amorphous In-Ga-Zn oxide (In:Ga:Zn = 2:2:1), O atom (bonded to 4 In and 1 Ga at 1.93 to 2.49 Å), defect-free, quenched sample 2 by r²SCAN with semicore states (remark: such values missed their lab check; a learned potential made the glass) → ¹⁷O C_Q 1.68 MHz
amorphous InGaZnO<sub>4</sub> generated with a cooling rate of 270 K/ps, Zn atom (bonded to 5 O; 3.84 Å from the defect) at an O vacancy holding one H (charge -1; as H on metal; the missing O was bonded to 2 In and 2 Zn; nearest metals Zn at 1.7 Å, Zn at 1.9 Å, In at 2.7 Å, In at 2.7 Å and Ga at 3.2 Å) by DFT (r2SCAN) (remark: not checked against measurements; a learned potential made the glass; metals trap two of the electrons, and in HSE06 such forms are almost never as stable as charge +1; includes a lasting rearrangement of the glass; without the cell's charged background, about 0.2 eV higher per unit of positive charge; with the core hole its sign may differ) → initial-state Zn 1s core-level shift (CLS) from the mean Zn binding energy in the defect-free film 0.19 eV, Zn 1s binding energy shift in the initial-state approximation, relative to the same atom without the defect 0.00 eV
bulk SnO<sub>2</sub> (P42/mnm) in which P substitutes for 4.17 mol% of the Sn (dopant density 1.1×10²¹ cm⁻³), neutral dopants on a regular lattice, r2SCAN cell of the dopant-free crystal, SOC off by DFT (r2SCAN) (remark: not checked against measurements) → ΔE<sub>V</sub> on doping (host-core aligned) 0.108 eV, fraction of spectral weight preserved at the valence band edge 86 %, P character at the top of the valence band 0.0 %, host-core-aligned shift of the conduction band minimum (CBM) with doping -0.224 eV, fraction of spectral weight preserved at the conduction band edge 96 %, P contribution to the conduction band minimum 2.7 %
Rh(111) (clean surface), surface Rh atom (bonded to 9 Rh, and to C and Al of the adsorbate; 0.2 Å above the adsorbate-free surface's top heavy atom) beside reacted AlMe2Cl (split into CH3AlCl (on Rh) and CH3 (on Rh)), adsorbed at an areal density of 1.01/nm² by r²SCAN+rVV10 (remark: other products may be lower) → minimum bond distance r<sub>min</sub>(Rh–Rh) 2.63 angstrom, longest Rh-Rh bond distance 2.79 angstrom, length of the Rh-C bond to the adsorbed species 2.12 angstrom, length of the Rh-Al bond to the adsorbed species 2.50 angstrom
gaseous Si(OH)(OtBu)2, name: bis(tert-butoxo)(hydroxo)silicon by ωB97M-V//ωB97X-D3(BJ) → Si-centred 3p character of the orbital holding the additional electron in the structurally relaxed anion 35 %, Si-centred 3s character of the orbital holding the additional electron in the structurally relaxed anion 30 %, O-centred 2p character of the orbital holding the additional electron in the structurally relaxed anion 21 %, H-centred 1s character of the orbital holding the additional electron in the structurally relaxed anion 4 %, root-mean-square radius of the excess electron's orbital at the optimized anion geometry 1.9 angstrom
tetragonal (P42/nmc) ZrO2 with Y on 6.25% of the cation sites and compensating vacancies on 1.56% of the O sites, clamped to the polar phase's (111) plane at 0% biaxial strain, in its own lowest orientation, one quasi-random Zr30Y2O63 cell by r²SCAN+rVV10 → effective coordination number of Y 7.7, mean bond length of yttrium atoms 2.315 angstrom, effective coordination number of Zr 6.7, mean bond length of zirconium atoms 2.156 angstrom, effective coordination number of O 3.4, mean bond length of oxygen atoms 2.164 angstrom
gas-phase reaction Hf(nPr)Cl3 → HfCl3 + nPr by CCSD(T)//PBE0-D3(BJ) (remark: not checked against measurements) → bond dissociation enthalpy (BDE) at 298 K 306.4 kJ/mol
ScRe<sub>2</sub>O<sub>6</sub> (#14), r²SCAN geometry, b < c < a setting by LAK + Boltzmann transport with a constant mean free path (remark: the same calculation in r2SCAN missed its lab check; so anisotropic that a polycrystal's value can lie far from the mean) → n<sub>H</sub>(295 K) from the magnitude of the mean Hall coefficient 1.32 ×10²² cm⁻³, Hall mobility at 295 K divided by the mean free path in nm 1.74 cm²/(V s)
amorphous In-Ga-Zn-O (In:Ga:Zn = 5:1:3), O atom (bonded to 1 In, 1 Ga and 2 Zn at 1.88 to 2.24 Å), undefected host, quenched structure no. 1 by LAK on r²SCAN geometries (remark: such values missed their lab check; a learned potential made the glass) → ¹⁷O C_Q -2.98 MHz
isolated neutral Kr–Lu atom pair, energies in the center-of-mass system, collision at zero impact parameter, lowest state found by scalar-relativistic r²SCAN (remark: not checked against measurements) → classical turning point at 1 eV 2.504 angstrom, classical turning point at 3 eV 2.157 angstrom, classical turning point at 10 eV 1.811 angstrom, classical turning point at 30 eV 1.504 angstrom, classical turning point at 100 eV 1.184 angstrom, classical turning point at 300 eV 0.922 angstrom
OH-covered wurtzite CoO(0001) (5.7 bridging OH/nm²) as a model for the native oxide on Co, reaction Ru(tmm)(CO)3 → C7H5O3Ru* + H* (by C-H scission; Ru(tmm)(CO)3 = tricarbonyl(trimethylenemethane)ruthenium) at a full inhibitor layer of acetic acid (bound by AcOH + OH* → C2H3O2* + H2O; 5.7 per nm²), 1.40 nm² supercell, gas pressure 10 Pa by transition-state theory on HSE06-D3(BJ)//r²SCAN+rVV10 (remark: not checked against measurements; from a constrained structure, not a true saddle; the final products' energy is unknown; with estimated vibrations) → log10 of the net turnover frequency in s⁻¹ at 150 °C, neglecting competing reactions -38.3, log10 of the net turnover frequency in s⁻¹ at 250 °C, neglecting competing reactions -31.1, log10 of the net turnover frequency in s⁻¹ at 350 °C, neglecting competing reactions -26.2
O-site vacancy in 2:1 In:Zn amorphous oxide (cation atomic ratio), N = 168 atoms, sample 1 by HSE06 (relaxed in HSE06) + transition-state theory with r²SCAN prefactors (remark: a learned potential made the glass; not checked against measurements) → log₁₀(D / cm² s⁻¹) in charge state +2 at 100 °C -11.9, log₁₀(D / cm² s⁻¹) in charge state +2 at 200 °C -9.4, log₁₀(D / cm² s⁻¹) in charge state +2 at 300 °C -7.8, log₁₀(D / cm² s⁻¹) in charge state +2 at 400 °C -6.8
gas-phase IrS<sub>3</sub> fragmenting into IrS<sub>2</sub> and atomic sulfur by CCSD(T)//ωB97X-D3(BJ) (remark: not checked against measurements; some of this molecule's thresholds have a large triples correction) → bond dissociation energy D_0 3.79 eV
gaseous SiMe2(OMe)⁻, singlet, anion of: methoxodimethylsilicon by ωB97X-D3(BJ) → shortest Si–C bond length (central atom to ligand) 1.934 angstrom, center-to-ligand d<sub>max</sub>(Si–C) 1.949 angstrom, Si–O distance 1.758 angstrom, C–Si–C valence angle 97 °, narrowest C–Si–O angle 96 °, maximum C-Si-O angle 99 °
surface reaction CCHCHCHCC_ads → CCCHCHCC_ads + H_ads on NiAl(110), Al/Ni termination by rev-vdW-DF2 (remark: this method missed its lab check) → activation energy from the adsorbed reactant 1.02 eV
Mo (#229), constant hydrostatic P = −2 GPa, tension ∥ [111], other σ<sub>ij</sub> relaxed, σ and ε referenced to the state under P alone by DFT (r2SCAN) (remark: past the first instability in r2SCAN) → enthalpy change ΔH at a tensile strain of 22.5% 384.3 meV per atom, enthalpy change ΔH at a tensile strain of 25% 452.0 meV per atom, enthalpy change ΔH at a tensile strain of 27.5% 517.9 meV per atom
the gas-phase reaction Al(CH3CH(CH2)CH3)2(CH2CHCH2) → AlH(CH3CH(CH2)CH3)(CH2CHCH2) + CH3C(CH2)CH3 by r²SCAN+rVV10//PBE0-D3(BJ) (remark: the same calculation in ωB97M-V missed its lab check) → ΔH<sub>r</sub>(T = 298 K) 102.0 kJ/mol
hydroxylated (0001) slab of wurtzite ZnO (bridging OH: 5.6 nm⁻²), surface Zn atom (bonded to 4 O; 1.3 Å below the adsorbate-free surface's top heavy atom; one of 2 alike) beside the adsorbed product of the step O-ZnEt* + O3 → O-Zn(OOOEt)* (earlier: ZnEt2 binds at O-H and loses Et as C2H6), adsorbed at an areal density of 0.92/nm² by PBEsol ΔSCF on r²SCAN+rVV10 geometries (remark: its lab check passed, but had no case like this; the slab has an unscreened polarization field; the slab's own field lowers the top's lines by roughly 0.2 eV against the substrate's; its calibration, in a metal, may not carry over; the product may have lower forms) → Zn 2p3/2 core-electron binding energy (CEBE) from the adsorbate-free substrate's vacuum level on a scale anchored to one measured line 1024.37 eV
gas-phase reaction CoBr → Co + Br by a collision-limit estimate on ωB97M-V//PBE0-D3(BJ) (remark: not checked against measurements) → log10 k<sub>∞</sub> (s⁻¹), upper bound, 200 °C -17.0, log10 k<sub>∞</sub> (s⁻¹), upper bound, 300 °C -11.4, log10 k<sub>∞</sub> (s⁻¹), upper bound, 400 °C -7.5
gas-phase protolysis Mo(N(CH3)2)4 + HCl → Mo(N(CH3)2)3Cl + HN(CH3)2 by PBE0-D3(BJ)//ωB97X-D3(BJ) (remark: the same calculation in ωB97M-V missed its lab check on activation energies) → activation enthalpy ΔH‡ at 298 K for the singlet pathway from isolated reactants -7.1 kJ/mol
fluorinated α-Al2O3(0001), with 15.3 bridging F per nm², etch step *AlF3 + *O + HF(g) + HF(g) → *AlF3-F + *O-H + HF(g) (HF splitting its H-F bond over AlF3 and O, with a second HF as the proton's relay), 1.37 nm^2 surface supercell by r²SCAN+rVV10 → interatomic Al-F distance in the activated complex (bond made by the reaction) 1.89 angstrom, interatomic F-H distance in the activated complex (bond made by the reaction) 1.17 angstrom, interatomic O-H distance in the activated complex (bond made by the reaction) 1.22 angstrom, F–H distance at the saddle point, shorter of two bonds broken by the reaction 1.13 angstrom, F-H distance at the transition state, a bond that the reaction breaks, longer of two 1.25 angstrom, lower bound on the magnitude of the transition-state imaginary frequency 1121 cm⁻¹
CuAl2 (I4/mcm), (112) surface, outer planes as cut: Al/Al2Cu2/Al/Al at depths of 0.0/0.7/1.3/2.1 Å, axes: 6.0 × 6.0 × 4.9 Å by optB88-vdW//rev-vdW-DF2 (remark: not checked against measurements) → surface formation energy 1.2 J m⁻²
Mo<sub>3</sub>Si (#223), disorder due to antisite defects, chemical long-range order 0.89 on a scale from 0 for random to 1 for ordered by DFT (PBEsol) → ρ 9.14 g/cm3, volumetric strain with respect to the ideal crystal with an equal number of sites (error bar of at least 0.5 percentage points) 0.6 %
amorphous In-Ga-Zn-O (In:Ga:Zn = 2:1:1), O atom (bonded to 2 In and 1 Zn; to 2 In and 2 Zn without the defect; 3.50 Å from the defect) at an O vacancy (charge 0; the missing O was bonded to 2 In and 2 Zn; nearest metals Zn at 1.6 Å, In at 1.9 Å, In at 2.2 Å, Zn at 2.4 Å and In at 3.5 Å) by HSE06 on r²SCAN geometries (remark: such values missed their lab check; a learned potential made the glass) → ¹⁷O C_Q -5.65 MHz